Calculations on the ZrMoSi (110) surface (Fmmm, no. 69) (4.4-Å-thick slab) with DFT-PBE yield a mean distance to the nearest neighbour of 2.559 Å, a distance between the film's outermost nuclei of 3.129 Å and a shortest distance between two atoms of 2.347 Å.
Calculations on a neutral Se vacancy (next to 1 Mo and 2 W) in WMo2ReSe8 (Pmm2, no. 25) (24-atom supercell, elemental reference states) with PBE+D3(BJ) yield a defect formation energy of 3.14 eV.
With DFT-PBE, we obtain for the TiNiSi4 (11-20) surface (R-3m, no. 166) (5.5-Å-thick slab) (remark: doubtful: it includes the strain energy of another functional's geometry) a surface energy of 1.56 J/m².
Calculations on La6AlAs (P4/mmm, no. 123) with DFT-PBE yield a volume of 29.9 Å³ per atom.
Calculations on a neutral Ta-on-Mo antisite (next to 6 Te) in TaMo3S6Te2 (P-6m2) (36-atom cell, from the pure elements) with PBE+D3(BJ) yield a defect formation energy of 0.06 eV.
Calculations on the TaNbN (100) surface (P4/nmm, no. 129) (7.8-Å-thick slab) with DFT-PBEsol yield a work function of 3.73 eV.
Calculations on a neutral Li vacancy (next to 4 As and 4 Li) in Li3As (Fm-3m) (64-atom cell, Li-rich) with DFT (LDA) (remark: doubtful: it includes the strain energy of another functional's geometry) yield a defect formation energy of 0.70 eV.
Calculations on the GaAlPSb (11-20) surface (P3m1, no. 156) (12.3-Å-thick slab) with SCAN yield a calculated band gap of 0.93 eV.
Calculations on the RuCuAl4 (11-20) surface (R-3m, no. 166) (8.1-Å-thick slab) with DFT-PBE yield a work function of 4.19 eV.
Calculations on the Sc5InN6 (100) surface (C2/m, no. 12) (6.8-Å-thick slab) with BLYP yield an electron affinity of 2.60 eV.
Calculations on the TaNb2Al9 (001) surface (Immm, no. 71) (5.7-Å-thick slab) with MACE-MPA-0 (machine-learned potential) yield a surface energy of 2.00 J/m².
Calculations on CdTe with HSE06@PBE yield a calculated widest gap near the Fermi level of 1.327 eV and a calculated gap between filled and empty levels of 1.327 eV. In experiments on it, the band gap is 1.44 eV (cubic, direct).